Computed values

chalcopyrite MgSnP<sub>2</sub> by r2SCANh => energy of formation -0.42 eV per atom
KFeP in No. 129, spin-restricted by r²SCAN => energy of formation -0.37 eV per atom
PbCd4HfO8 in P2/m by r²SCAN => net moment 0.00 μB per atom
Bi<sub>2</sub>NpO<sub>6</sub>Cl in No. 147, spin-restricted by r2SCAN+rVV10 => density 7.00 g/cm³, cohesive energy 4.64 eV/atom